We ran PBEsol on HSE06 geometries on Mg on Ga's site next to a vacancy of Ga in wurtzite GaN in P63mc (charge -1, spin 3/2, about C1 symmetry, nucleus: Ga with 4 N at 1.93 to 1.95 Å, 3.85 Å from the atom with the most spin) and found that its ⁶⁹Ga quadrupole coupling constant is 10.4 MHz and its N↑ − N↓ in the atom's Voronoi cell is -0.001 electrons. When O(i)–O(i) in β-gallia in C2/m, monoclinic (charge -1, spin 1/2, about Ci symmetry, nucleus: Ga with 4 O at 1.84 to 1.88 Å, 2.48 Å from the atom with the most spin, mean of 2 alike) is calculated with r²SCAN on HSE06 geometries (remark: this charge is never the stable one), the ⁶⁹Ga quadrupole coupling constant is -14.1 MHz and the N↑ − N↓ in the atom's Voronoi cell is 0.000 electrons.